Calculated properties

r²SCAN+rVV10 gives InTeBr (P21/c, #14) an indium 5s occupation number per atom of 1.1, an In 5s-band center vs. VBM (occupied states) of -5.34 eV, an indium 5p occupation number per atom of 1.6, a tellurium 5s occupation number per atom of 1.7, a Te 5s-band center vs. VBM (occupied states) of -10.28 eV and a tellurium 5p occupation number per atom of 4.2.

r²SCAN predicts that Zn15Ru2La2 (R-3m, #166) has a zinc 3d occupation number per atom of 10 and a mean energy of the filled zinc 3d states measured from the Fermi level of -7.54 eV.